{"compound": "Cu4HfLi", "space_group": "F-43m", "method": "LAK", "remark": "doubtful: it includes the strain energy of another functional's geometry", "formation energy [eV/atom]": -0.03}
{"compound": "Zn2Pb2S3Te", "space_group": "Pm", "method": "HISS", "calculated band gap [eV]": 2.46}